First-principles data

CaY3 (P-6m2), Sr substituting for Y (next to 12 Y), 1 in 27
functional: PET-MAD-S 1.6 (machine-learned potential)
substitution energy: 0.78 eV

F6In2Ti (C2/m)
functional: r2SCAN
remark: doubtful: it relaxed to a cell whose proportions differ from the given one's by over 8%
formation energy: -2.90 eV per atom